{"formula": "KReO4", "sg": "C2/c", "xc": "DFT-PBEsol", "lattice constant a [Å]": 8.081, "lattice constant b [Å]": 12.49, "lattice constant c [Å]": 5.714}
{"formula": "zincblende GaAs", "case": "substitutional Ge on the Ga site (Ge_{Ga}), 1 out of 16", "xc": "DFT-PBEsol", "lattice constant a [Å]": 5.684, "mean distance from the doped site to its 4 nearest neighbours [Å]": 2.500, "change in volume per atom [%]": 1.181}
{"formula": "rhombohedral ordered ZnS₀.₈Se₀.₂", "sg": "R3m", "case": "substitutional Li on the Zn site (Li_{Zn}) (site 2 of 5), doped with 5% lithium", "xc": "DFT-PBE", "lattice constant a [Å]": 3.864, "lattice constant c [Å]": 47.94, "mean distance from the doped site to its 4 nearest neighbours [Å]": 2.422, "change in volume per atom [%]": -0.436}
{"formula": "orthorhombic In₂Ca", "sg": "Cmcm", "case": "substitutional Pb on the In site (Pb_{In}), +1% equibiaxial strain parallel to (101̄0), Pb doping level 25%", "xc": "DFT-PBEsol", "lattice constant a [Å]": 4.923, "lattice constant b [Å]": 8.805, "lattice constant c [Å]": 7.714, "mean distance from the doped site to its 10 nearest neighbours [Å]": 3.328, "change in volume per atom [%]": 4.917}
{"formula": "monoclinic ordered SnS₁.₂₅Se₀.₇₅", "sg": "Pm", "case": "substitutional Nb on the Sn site (Nb_{Sn}) (site 1 of 4), doped with 25% niobium", "xc": "PBE+D3(BJ)", "lattice constant a [Å]": 6.516, "lattice constant b [Å]": 3.678, "lattice constant c [Å]": 11.63, "mean distance from the doped site to its 6 nearest neighbours [Å]": 2.530, "change in volume per atom [%]": -2.107}
{"formula": "trigonal Si₂CGe", "sg": "P3m1", "xc": "DFT-PBE", "lattice constant a [Å]": 3.457, "lattice constant c [Å]": 23.78}
{"formula": "monoclinic Cd₆SSe₅", "sg": "Cm", "xc": "DFT-PBE", "lattice constant a [Å]": 16.10, "lattice constant b [Å]": 4.355, "lattice constant c [Å]": 10.37}
{"formula": "orthorhombic ordered SnS₁.₅Se₀.₅", "sg": "Imm2", "case": "substitutional Cl on the Se site (Cl_{Se}), 1 out of 4", "xc": "DFT-r2SCAN", "lattice constant a [Å]": 7.394, "lattice constant b [Å]": 7.534, "lattice constant c [Å]": 10.55, "mean distance from the doped site to its 3 nearest neighbours [Å]": 2.791, "change in volume per atom [%]": -0.322}